the aqueous cleavage of the Si-O bond of SiF3-OSi(OH)3 (a cluster model of SiO2) by water (helped by HF), 3 further explicit waters, etchant at 1 mol/L, associative path by ωB97M-V/SMD//B3LYP-D4 (remark: this method missed its lab check) → gas-phase electronic energy component of the Gibbs free energy of activation at 25 °C 95.7 kJ mol⁻¹, implicit-solvent correction to the activation free energy at 25 °C -44.8 kJ mol⁻¹, zero-point energy contribution to the Gibbs free energy of activation at 25 °C -2.2 kJ mol⁻¹, finite-temperature enthalpy correction to the Gibbs free energy barrier (without ZPVE) at 25 °C -3.2 kJ mol⁻¹, −TΔS‡ at 25 °C 8.1 kJ mol⁻¹
SiCl$_{2}$ adsorption complex on clean W(110), coverage 0.88 per nm², reacted: split into SiCl (on W) and Cl (on W), 1 Si-Cl bond opened by r²SCAN+rVV10 (remark: this method missed its lab check; other products may be lower) → reactive adsorption energy relative to the gas-phase molecule (negative = exothermic) -4.93 eV
amorphous multicomponent oxide with In, Ga and Zn cations in a mole ratio of 2:1:2, O atom (neighbours Zn at 2.00 Å (which has 4 O), Zn at 2.02 Å (4 O), In at 2.18 Å (5 O), In at 2.25 Å (6 O); 2.7 Å from the defect) at an O vacancy (charge 0; the missing O was bonded to 2 Ga and 1 Zn; nearest metals Ga at 1.4 Å, Ga at 1.7 Å, Zn at 2.0 Å, Zn at 3.0 Å and In at 3.2 Å) by HSE06 on r²SCAN geometries (remark: such values missed their lab check; a learned potential made the glass) → ¹⁷O quadrupole coupling constant (C_Q) 2.74 MHz, η (EFG) 0.44
bare Mo(110) surface, bis(ethylcyclopentadienyl)ruthenium adsorbed on a full inhibitor layer of aniline (bound by aniline → C6H6N* + ½ H2; 2.6 per nm²), less one molecule per cell,, supercell area 1.54 nm², p$_{gas}$ = 10 Pa by transition-state theory on rev-vdW-DF2//r²SCAN+rVV10 (remark: not checked against measurements; with estimated vibrations) → base-10 logarithm of the equilibrium fractional coverage of the intact adsorbate at 250 °C, without reactions -4.8
gaseous nPrNH2⁺, doublet, cation of: propylamine by ωB97X-D3(BJ) → bond length r(C-H) 1.100 angstrom, smallest carbon-carbon bond distance 1.523 angstrom, longest bond distance R(C–C) 1.607 angstrom, bond length r(C-N) 1.400 angstrom, bond length r(N-H) 1.020 angstrom
α-cristobalite SiO2(101) with 4.9 single silanols per nm², band of the antisymmetric N-C stretch of CH3 bonded to N (mixed with the rock of CH3 bonded to C; rock of CH3 bonded to N; one mode per cell) at the reacting site after the step O-H* + Mo(NtBu)2(NMe2)2 → O-Mo(NtBu)2(NMe2)* + HNMe2, 1.6 nm² cell by DFT-PBEsol (remark: the product may have lower forms) → average length of the bonds undergoing the stretching vibration 1.449 angstrom
dissociative electron attachment to gas-phase SnH(SiH$_{3}$) yielding Sn(SiH$_{3}$)⁻ + H by r²SCAN-D4//ωB97X-D3(BJ) (remark: not checked against measurements) → reaction threshold energy from thermochemistry at 0 K 0.79 eV
hydroxylated bixbyite Y2O3(111), with 3.1 bridging OH per nm², C atom (in C6H6N; bonded to H and 2 C; C-C 1.38 to 1.40 Å; one of 2 alike) of the adsorbed product of the step OH* + aniline → NHPh* + H2O, coverage 0.52 per nm² by r²SCAN+rVV10 (remark: the product may have lower forms) → C–H bond length 1.08 angstrom, z − z(top heavy atom of the adsorbate-free surface) 1.5 angstrom
W(CO)$_{2}$(PH$_{3}$)⁻ formation from gaseous W(CO)$_{3}$(PH$_{3}$) by electron-induced dipolar dissociation with loss of CO⁺ by r²SCAN-D4//ωB97X-D3(BJ) (remark: not checked against measurements) → reaction threshold energy from thermochemistry at 0 K 14.89 eV
unimolecular decomposition of SCl$_{2}$(g) to SCl(g) and Cl(g) by PBE0-D3(BJ)//ωB97X-D3(BJ) (remark: not checked against measurements) → bond dissociation energy at 0 K 2.60 eV
amorphous In-Zn oxide (In:Zn = 1:2), metal atom (of those within 4 Å) whose 1s level changes most at interstitial H (charge +1) by LAK ΔSCF on r²SCAN geometries (remark: not checked against measurements; a learned potential made the glass; without the cell's charged background, about 0.2 eV higher per unit of positive charge) → avg. ΔBE(In 3d) (4 In sites, vs. mean In BE of the defect-free film) 0.23 eV, minimum In 3d core-level shift (CLS) across 4 In sites, referenced to the mean In binding energy in the defect-free film 0.00 eV, In 3d core-level binding energy shift relative to the In average in the defect-free film (maximum over 4 sites where the atom is In) 0.47 eV
unimolecular decomposition of LuI$_{2}$(g) to LuI(g) and I(g) by ωB97M-V//ωB97X-D3(BJ) (remark: not checked against measurements) → bond dissociation energy at 0 K 2.90 eV